First-principles data

With PBEsol on rescaled r2SCAN geometries, we obtain for an unsupported 1.14-nm-thick nanosheet with (110) faces, made of copper (Cu) (No. 225) (9 atomic layers thick, top surface covered by an ordered oxygen overlayer at 5.5 atoms nm⁻², T = 300 K, current ∥ [001]) (remark: not checked against measurements) a ballistic conductance per width (Fermi level shifted by -0.2 eV) of 9.07 G₀/nm, a ballistic conductance per width (Fermi level shifted by -0.1 eV) of 9.40 G₀/nm, a ballistic conductance per width (Fermi level shifted by +0.1 eV) of 10.3 G₀/nm and a ballistic conductance per width (Fermi level shifted by +0.2 eV) of 10.8 G₀/nm.
With r2SCAN, we obtain for a substitutional Cd impurity at the Ir site in iridium monosilicide (IrSi) (No. 62) (remark: not checked against measurements) a solution energy (against bulk Cd and bulk Ir) of 1.81 eV.
With r2SCAN, we obtain for interstitial H (charge +1) in amorphous In-Ga oxide (In:Ga = 2:1) (remark: not checked against measurements; a learned potential made the glass; with the core hole its sign may differ; some sites include a lasting rearrangement of the glass) a scatter (1σ) of the initial-state O 1s binding-energy shift (among 33 sites, each averaged over the O other than a hydroxyl's within 4 Å of the defect, relative to the same atoms without it) of 0.07 eV.
Calculations on an N atom (in H3N2; bonded to 2 H and N, and to Pd of the surface) of the adsorbed product of the step N2H4 → NHNH2* + H* (N2H4 dissociates at a bond to H) on clean Pd(111) (θ = 0.95 nm⁻²) with PBEsol ΔSCF on r2SCAN+rVV10 geometries (remark: not checked against measurements; the product may have lower forms) yield a core-level N 1s binding-energy shift (relative to N bonded to 2 H and N in gaseous N2H4, after adding the adsorbate-free surface's work function) of -0.33 eV.
Calculations on the band of the bend of OH bonded to Si (mixed with the Si-O stretch of OH bonded to Si; motion of the slab's own bonds; 5 modes per cell) at the reacting site after the step O-MoOCl3* + NH3 → O-MoOCl2(NH2)* + HCl (earlier: MoOCl4 binds at O-H and loses Cl as HCl) on α-cristobalite SiO2(101) with 4.9 single silanols per nm² (1.6 nm² cell) with r2SCAN+rVV10 (remark: the product may have lower forms) yield a share of the named motion in the band of 59 %.
With r2SCAN-D4//ωB97X-D3(BJ), we obtain for the gas-phase ion-pair formation e⁻ + Nb(O)H(OiPr)2 → NbH(OiPr)2⁺ + O⁻ + e⁻ (remark: not checked against measurements) a thermochemical threshold energy at 0 K of 12.50 eV.
With PBEsol + non-self-consistent spin-orbit coupling on rescaled r2SCAN geometries, we obtain for an unsupported 1.09-nm-thick nanosheet with (112) faces, made of niobium phosphide (NbP) (No. 109) (asymmetric slab of 10 atomic layers, ordered O adlayer of 3.4 atoms/nm² on the Nb-terminated top surface, T = 300 K, transport along [11-1]) (remark: not checked against measurements) a ballistic conductance per width (Fermi level shifted by -0.2 eV) of 1.74 G₀/nm, a ballistic conductance per width (Fermi level shifted by -0.1 eV) of 2.29 G₀/nm, a ballistic conductance per width (Fermi level shifted by +0.1 eV) of 2.07 G₀/nm and a ballistic conductance per width (Fermi level shifted by +0.2 eV) of 2.60 G₀/nm.
Calculations on an O atom (neighbours Ga at 1.92 Å (which has 4 O), Zn at 2.00 Å (4 O), Zn at 2.01 Å (4 O), Zn at 2.15 Å (4 O); 3.04 Å from the defect) at an O vacancy (charge 0; the missing O was bonded to 2 Ga and 1 Zn; nearest metals Ga at 1.7 Å, Zn at 1.9 Å, Ga at 2.9 Å, Ga at 3.0 Å and Ga at 3.6 Å) in amorphous Ga-Zn oxide (Ga:Zn = 1:1) (1 eV broadening, energy scale calibrated to ZnO's measured peak) with r2SCAN with a full core hole (remark: such values missed their lab check; a learned potential made the glass; includes a lasting rearrangement of the glass) yield an onset of the O K-edge absorption (where the cross-section reaches 0.25 Mb) of 532.51 eV, a centroid of the O K-edge absorption (over 528 to 548 eV) of 538.43 eV, a peak energy of the O K-edge absorption (1st of 3 peaks) of 533.7 eV, a peak energy of the O K-edge absorption (2nd of 3 peaks) of 535.1 eV and a peak energy of the O K-edge absorption (3rd of 3 peaks) of 545.9 eV.